{"compound": "K₂Au₂I₃F₃", "space_group": "No. 42", "method": "GGA-PBE", "direction-averaged hole mass mh (harmonic mean) [m_e]": 1.010}
{"compound": "Pb₂WO₅", "space_group": "No. 12", "method": "LAK", "direction-averaged hole mass mh (harmonic mean) [m_e]": 2.034}
{"compound": "Y₂Sc₃In₂N₇", "space_group": "No. 160", "method": "GGA-PBEsol", "direction-averaged hole mass mh (harmonic mean) [m_e]": 0.423}
{"compound": "moissanite-6H (silicon carbide)", "system": "+3% (0001) biaxial strain", "measured": "unstrained SiC (6H, P63mc): hole mass = 1 m_e", "method": "GFN1-xTB (tight binding)", "direction-averaged hole mass mh (harmonic mean) [m_e]": 0.747, "energy relative to the unstrained structure [meV per atom]": 29.44, "mean in-plane stress σ∥ (positive = tensile) [GPa]": 13.24}
{"compound": "tungsten(VI) oxide", "space_group": "No. 221", "system": "ε_biax = +1% in the (001) plane, all other strains zero", "method": "GGA-PBE", "remark": "doubtful", "direction-averaged hole mass mh (harmonic mean) [m_e]": 1.786}
{"compound": "ordered Ga₀.₅In₁.₅O₃", "space_group": "No. 8", "system": "+2.4% (001) biaxial strain", "method": "GGA-PBE", "remark": "doubtful", "direction-averaged hole mass mh (harmonic mean) [m_e]": 1.681}
{"compound": "ScInGa₂O₆", "space_group": "No. 146", "system": "+2.25% (0001) biaxial strain", "method": "GGA-PBEsol", "remark": "doubtful", "direction-averaged hole mass mh (harmonic mean) [m_e]": 2.085}
{"compound": "rhombohedral perovskite LAO", "system": "+2% (112̄0) biaxial strain", "method": "mBJ", "direction-averaged hole mass mh (harmonic mean) [m_e]": 1.496}